crystal & space group & method & shear modulus [GPa] & Young's modulus [GPa] \\
\hline
Sr5CuIr4O18 & P1 & r²SCAN & 29 & 74 \\
ClGaMgS$_2$ & P$\bar{3}$m1 & r²SCAN+rVV10 & 20 & 51 \\